DFT results

Mg2Zn3S3Se2 (space group R3m) by HSE06 -> theoretical band gap 2.92 eV